First-principles data

crystal  symmetry  case  theory  result
Cs3VO4  Imm2  -  DFT (LDA)  calculated smallest direct gap 3.346 eV
Pt5Cu  P4/mmm  -  DFT-HSE06  elastic constant C33 276.3 GPa; elastic constant C44 58.14 GPa; Poisson's ratio (Hill average) 0.407; longitudinal speed of sound in a polycrystal 3.967 km/s; transverse speed of sound in a polycrystal 1.571 km/s; elastic Debye temperature 216.8 K
LaPt4In  Cmmm  -  DFT-PBEsol  formation energy -0.78 eV/atom
Y2Se3  P-3m1  -  DFT-PBEsol  calculated band gap 1.01 eV
SmAuGe  Cmc21  (0001) biaxial strain, ε = -1%  DFT-PBEsol  volume 21.8 Å³/atom
Sr3Zn4Si2  C2/m  (001) biaxial strain, ε = +0.75%  DFT-PBEsol  calculated band gap 0.00 eV
Rb2GeBr3Cl2I  P1  -  DFT-HSE06  median energy of the optical transitions 6.795 eV
TiCu3Al2  P63/mmc  -  DFT-PBEsol  elastic constant C33 234.0 GPa; elastic constant C44 56.86 GPa; Poisson's ratio (Hill average) 0.298; longitudinal speed of sound in a polycrystal 6.095 km/s; transverse speed of sound in a polycrystal 3.272 km/s; elastic Debye temperature 458.5 K
Cd2Zn3Se5  I-4m2  +3.6% biaxial strain in the (001) plane  r2SCAN+D3(BJ)  electron effective mass 0.11 m_e
V4Mn5  I4/mmm  +1.5% shear strain between [001] and [100]  DFT-r2SCAN  density of states within about 0.2 eV of the Fermi level 0.853 states/eV per atom; energy relative to the unstrained cell 0.855 meV/atom; shear stress 1.496 GPa
ZnSiPSb  Cc  -  DFT (LDA)  electron effective mass 0.38 m_e
ordered Hf0.75Ti0.25O2  P-4m2  using the Hf3ZrO8 cell parameters  DFT-r2SCAN  mean distance to the nearest neighbour 2.026 Å; mean distance from the Ti site to its 4 nearest neighbours 1.994 Å
MgLaNi2Ga2  P-3m1  -  DFT-PBEsol  volume 17.6 Å³/atom
Nb3Au2  I4/mmm  -1.5% uniaxial strain along [001]  LAK  density of states within about 0.2 eV of the Fermi level 0.624 states/eV per atom
PtPd2Ge4  R-3m  -  HISS  density of states within about 0.2 eV of the Fermi level 0.275 states/eV per atom
Zr3PtS8  P-3m1  -  rev-vdW-DF2  formation energy -1.40 eV/atom
Zn5HgSSe5  R3  -  DFT-HSE06  formation energy -0.76 eV/atom
Ta2B  I4/mcm  +3% biaxial strain in the (001) plane  PET-OMAD-S (machine-learned potential)  energy relative to the unstrained cell 30.76 meV/atom; mean in-plane stress, positive in tension 12.19 GPa
C4H9N  P21/c  under +2.25% shear between [100] and [010]  HSE06+D3  mean distance to the nearest neighbour 1.082 Å; shortest distance from N to its first shell of neighbours 1.025 Å; longest distance from N to its first shell of neighbours 1.025 Å
ZrNiSi2  Pmn21  -  DFT (LDA)  density of states within about 0.2 eV of the Fermi level 0.301 states/eV per atom
Y4NiGa3  Imm2  -  DFT-r2SCAN  density of states within about 0.2 eV of the Fermi level 0.746 states/eV per atom
UCu2As2  P-3m1  -  DFT-HSE06  magnetic moment 0.40 μB/atom
CaNiBr6  R-3  -  PBEsol+DMFT  largest lasting moment of a d shell in the paramagnet 0.007 μB; largest instantaneous moment of a d shell 1.105 μB
FeMg6Ge2  P-62m  (11-20) biaxial strain, ε = -4.5%  HSE03  magnetic moment 0.30 μB/atom